Computed values

r2SCAN run on orthorhombic Cr3MnW2 (space group Amm2) finished: ΔEf = 0.3 eV per atom
WC run on orthorhombic HfN4V2W (space group Pmm2) (remark: doubtful: it includes the strain energy of another functional's geometry) finished: ΔEf = -1.1 eV per atom
r2SCAN run on rhombohedral B6TaW2 (space group R-3m) finished: ΔEf = -0.3 eV per atom
LDA run on R-niobia (space group C2/m) (remark: doubtful: it includes the strain energy of another functional's geometry) finished: ΔEf = -3.0 eV per atom; vs measured: Nb2O5 (phase not stated): formation enthalpy -1940 kJ/mol
PBEsol run on orthorhombic Co6Ga2Sc3Ti (space group Immm) finished: ΔEf = -0.4 eV per atom
r2SCAN run on CuAl2Se3I (space group Cm) finished: ΔEf = -0.8 eV per atom
PET-MAD-S 1.6 (machine-learned potential) run on SrInAlSe4 (space group P4/nbm) finished: ΔEf = -1.3 eV per atom
PET-MAD-S 1.6 (machine-learned potential) run on Ba3Sr5Sn16 (space group Pm) finished: ΔEf = -0.6 eV per atom
r2SCAN run on hexagonal AlNTi2 (space group P63/mmc) finished: ΔEf = -1.3 eV per atom
LDA run on KPt2As2 (space group I4/mmm) (remark: doubtful: it includes the strain energy of another functional's geometry) finished: ΔEf = -0.4 eV per atom
r2SCAN run on tetragonal As2Ga4PSb (space group P-42m) finished: ΔEf = -0.4 eV per atom
WC run on ilmenite-type ZnTiO3 (space group R-3) (remark: doubtful: it includes the strain energy of another functional's geometry) finished: ΔEf = -2.5 eV per atom; vs measured: formation enthalpy -309.1 kcal/mol (298 K)
LDA run on rhombohedral Mo2Ti3 (space group R-3m) finished: ΔEf = -0.1 eV per atom
r2SCAN run on tetragonal CoFe3Sn8 (space group P422) finished: ΔEf = 0.2 eV per atom
PBEsol run on Hf2TiFe6Sn3 (space group Immm) finished: ΔEf = -0.3 eV per atom
r2SCAN+rVV10 run on monoclinic HfMo2Se5Te (space group Cm) finished: ΔEf = -0.8 eV per atom